DFT results

At the r2SCAN meta-GGA level, LuScSi2O7 [C2/m] (C2 order with 67% unlike pairs) (remark: doubtful) shows a hole effective mass mh* harmonically averaged over directions of 3.134 m_e.

At the GGA-PBEsol level, HfTi2ZrO8 [Pmm2, orthorhombic] (+5.4% shear strain between [010] and [001]) shows a hole effective mass mh* harmonically averaged over directions of 1.753 m_e, a strain energy Es of 3.347 meV per atom and a shearing stress (τ) of 1.636 GPa.

According to GLLB-SC, WMoS2Se2 [P3m1, trigonal] (-0.5% biaxial strain in the (0001) plane) has a hole effective mass mh* harmonically averaged over directions of 0.802 m_e.

According to GLLB-SC, Pb2AlBiO6 [Fm-3m, cubic] (at 12 GPa) (remark: doubtful: the differences between the cells may be largely numerical noise or rounding) has a hole effective mass mh* harmonically averaged over directions of 0.684 m_e.

At the WC level, MgZnSe2 [R3m, rhombohedral] shows a hole effective mass mh* harmonically averaged over directions of 0.324 m_e.

At the r2SCAN meta-GGA level, SrAl2HfO6 [P4/mmm, tetragonal] shows a hole effective mass mh* harmonically averaged over directions of 0.874 m_e.

At the GGA-PBEsol level, YSc2InN4 [Cm, monoclinic] shows a hole effective mass mh* harmonically averaged over directions of 0.414 m_e.

At the rSCAN level, PbSO4 [Pmn2_1, orthorhombic] (remark: doubtful) shows a hole effective mass mh* harmonically averaged over directions of 0.807 m_e.

According to PBE+U, Pb3Zr2TiO9 [Amm2, orthorhombic] has a hole effective mass mh* harmonically averaged over directions of 0.579 m_e.

According to r2SCAN+D3(BJ), NbCl2I2 [Immm, orthorhombic] (remark: doubtful) has a hole effective mass mh* harmonically averaged over directions of 3.649 m_e.

According to GGA-PBEsol, Ga2AlN3 [P3m1] has a hole effective mass mh* harmonically averaged over directions of 0.611 m_e.

According to DFT-LDA, Sc2GeSb2Se7 [P-3m1, trigonal] (+1.5% biaxial strain in the (0001) plane) (remark: doubtful) has a hole effective mass mh* harmonically averaged over directions of 0.778 m_e.

According to DFT-LDA, Cd4SSeTe2 [P-42m, tetragonal] has a hole effective mass mh* harmonically averaged over directions of 0.113 m_e.

According to GGA-PBE, PbCa3O4 [C2/m, monoclinic] (remark: doubtful) has a hole effective mass mh* harmonically averaged over directions of 4.678 m_e.

According to GGA-PBEsol, Sr2BN2Br [R-3m, rhombohedral] (-2% biaxial strain in the (0001) plane) (remark: doubtful) has a hole effective mass mh* harmonically averaged over directions of 3.067 m_e.

At the GGA-PBEsol level, Ba2YInSe5 [Cmc21] (-1% biaxial strain in the (001) plane) shows a hole effective mass mh* harmonically averaged over directions of 0.428 m_e, a strain energy Es of 1.190 meV per atom and an average in-plane stress (σxx + σyy)/2 (tensile > 0) of -0.637 GPa.

At the GLLB-SC level, HfTi3O8 [Cmmm] (+1.5% biaxial strain in the (100) plane) shows a hole effective mass mh* harmonically averaged over directions of 2.338 m_e.

According to PBE+D2, Zr2Br5Cl3 [P1, triclinic] (+2.4% biaxial strain in the (010) plane) (remark: doubtful) has a hole effective mass mh* harmonically averaged over directions of 1.808 m_e.

According to GGA-PBE, Na2SrSnO4 [P-6m2, hexagonal] (+0.8% uniaxial strain along [0001]) (remark: doubtful) has a hole effective mass mh* harmonically averaged over directions of 2.890 m_e.

At the GGA-PBE level, MgTiO3 [R3m, rhombohedral] shows a hole effective mass mh* harmonically averaged over directions of 1.524 m_e.

At the GGA-PBE level, Mg3Zn5O8 [P3m1] (+3% uniaxial strain along [1-100]) shows a hole effective mass mh* harmonically averaged over directions of 0.859 m_e, a strain energy Es of 4.036 meV per atom and an axial stress under uniaxial loading (tensile positive) of 3.410 GPa.

At the DFT-LDA level, Mg2PbZnTe4 [R3m, rhombohedral] shows a hole effective mass mh* harmonically averaged over directions of 0.816 m_e.

At the r2SCAN meta-GGA level, CaC2-type BaO2 shows a hole effective mass mh* harmonically averaged over directions of 2.805 m_e.

At the GGA-PBE level, Sr2GaNbO6 [P4/mmm, tetragonal] shows a hole effective mass mh* harmonically averaged over directions of 1.287 m_e.